* AlIn4PAs4 (R3m), -2% strain applied along the [11-20] axis: PET-OMat-S (machine-learned potential) E_strain 2.684 meV/atom, stress along the uniaxial loading direction (positive for tension) -1.563 GPa
* Na6K3As2P (Immm), -1.5% (010) biaxial strain: DFT (PBEsol) E_strain 1.442 meV/atom, mean in-plane stress (negative in compression) -0.653 GPa